## single B atom inserted into amorphous Ti35Al15N50, average over simulation cells, without tunneling correction
r2SCAN + harmonic transition-state theory results
remark: not checked against measurements; the glass itself settled at a site, which makes this unsure; the glass itself settled at a saddle, which makes this unsure; a most stable site has a host atom moved to another place, and a lower one may have been missed; a site's energy may be too low, if the glass itself settled; a cell of the glass isn't fully settled; the settled glass's own saddles weren't calculated, which makes the barrier unsure; for H in metallic glasses such barriers are mostly above the measured ones; a learned potential made the glass; may be off by several orders of magnitude
log10 of the diffusivity in m²/s (25 °C): -57.9
log10 of the diffusivity in m²/s (100 °C): -47.6
log10 of the diffusivity in m²/s (400 °C): -29.4

## tungsten disilicide in I4/mmm, no. 139, interstitial Cl diffusion, along [001], the slowest diffusion direction
RPBE + harmonic transition-state theory on rescaled r2SCAN geometries and vibrations results
remark: not checked against measurements; most of the impurity would be trapped at vacancies, so a measured diffusivity would be lower
log10 of the diffusivity in m²/s (100 °C): -30.0
log10 of the diffusivity in m²/s (400 °C): -19.0
log10 of the diffusivity in m²/s (800 °C): -13.9
activation energy of diffusion (Arrhenius slope at 400 °C): 1.83 eV
log10 of the diffusion prefactor D0 in m²/s (400 °C): -5.3

## pentatitanium trisilicide in P6_3/mcm, no. 193, interstitial C diffusion, along [001], the fastest diffusion direction
RPBE + harmonic transition-state theory on rescaled r2SCAN geometries and vibrations results
remark: not checked against measurements; a lower path may have been missed
log10 of the diffusivity in m²/s (100 °C): -50.2
log10 of the diffusivity in m²/s (400 °C): -30.6
log10 of the diffusivity in m²/s (800 °C): -21.5
activation energy of diffusion (Arrhenius slope at 400 °C): 3.27 eV
log10 of the diffusion prefactor D0 in m²/s (400 °C): -6.1

## Ta4N5 in I4/m, C migration by the interstitial mechanism, on the way C takes a site of N and pushes that atom out, in the slowest direction, within the (001) plane
RPBE + harmonic transition-state theory on rescaled r2SCAN geometries and vibrations results
remark: not checked against measurements; most of the impurity would be trapped at vacancies, so a measured diffusivity would be lower
log10 of the diffusivity in m²/s (100 °C): -53.8
log10 of the diffusivity in m²/s (400 °C): -32.2
log10 of the diffusivity in m²/s (800 °C): -22.1
activation energy of diffusion (Arrhenius slope at 400 °C): 3.59 eV
log10 of the diffusion prefactor D0 in m²/s (400 °C): -5.3

## TaC in Fm-3m, Br migration by the interstitial mechanism, at rest Br takes a site of C and pushes that atom out
r2SCAN+rVV10 + harmonic transition-state theory on rescaled r2SCAN geometries and vibrations results
remark: not checked against measurements; the small cell strains the interstitial, raising its energy; the small cell strains the saddle, raising its energy; a lower path may have been missed; most of the impurity would be trapped at vacancies, so a measured diffusivity would be lower
log10 of the diffusivity in m²/s (100 °C): -69.8
log10 of the diffusivity in m²/s (400 °C): -42.0
log10 of the diffusivity in m²/s (800 °C): -29.2
activation energy of diffusion (Arrhenius slope at 400 °C): 4.62 eV
log10 of the diffusion prefactor D0 in m²/s (400 °C): -7.5

## iron in Im-3m, no. 229, interstitial Cl diffusion, ferromagnetically ordered
RPBE + harmonic transition-state theory results
remark: not checked against measurements; the small cell strains the interstitial, raising its energy; the small cell strains the saddle, raising its energy; most of the impurity would be trapped at vacancies, so a measured diffusivity would be lower
log10 of the diffusivity in m²/s (100 °C): -9.5
log10 of the diffusivity in m²/s (400 °C): -8.4
log10 of the diffusivity in m²/s (800 °C): -7.9
activation energy of diffusion (Arrhenius slope at 400 °C): 0.18 eV
log10 of the diffusion prefactor D0 in m²/s (400 °C): -7.0

## dinickel silicide in Pnma, no. 62, interstitial Cl diffusion, along [001], the slowest diffusion direction
RPBE + harmonic transition-state theory on rescaled r2SCAN geometries and vibrations results
remark: not checked against measurements; the small cell strains the interstitial, raising its energy; the small cell strains the saddle, raising its energy; an unconverged hop may be higher; most of the impurity would be trapped at vacancies, so a measured diffusivity would be lower
log10 of the diffusivity in m²/s (100 °C): -16.3
log10 of the diffusivity in m²/s (400 °C): -12.0
log10 of the diffusivity in m²/s (800 °C): -10.1
activation energy of diffusion (Arrhenius slope at 400 °C): 0.70 eV
log10 of the diffusion prefactor D0 in m²/s (400 °C): -6.8

## titanium carbide in Fm-3m, no. 225, interstitial He diffusion, host C pushed off its site and replaced by He in the relaxed initial state
PBEsol + harmonic transition-state theory on rescaled r2SCAN geometries and vibrations results
remark: not checked against measurements; most of the impurity would be trapped at vacancies, so a measured diffusivity would be lower; reaching this path from the most stable site may cost more
log10 of the diffusivity in m²/s (100 °C): -27.1
log10 of the diffusivity in m²/s (400 °C): -18.5
log10 of the diffusivity in m²/s (800 °C): -14.7
activation energy of diffusion (Arrhenius slope at 400 °C): 1.40 eV
log10 of the diffusion prefactor D0 in m²/s (400 °C): -8.1